Calculated properties

monoclinic AgMg2InSe4 (Cm) / r2SCAN+rVV10 / net moment 0.00 μB per atom
tetragonal RhIrTeO6 (P42nm) / hybrid DFT (HSE06) / net moment 0.00 μB per atom
hexagonal Nb2Ge (P-62m) / DFT (r2SCAN) (remark: the magnetic order is undecided) / net moment 0.03 μB per atom
Co3CuAl4Si2 (P-3m1) / DFT (r2SCAN) / net moment 0.00 μB per atom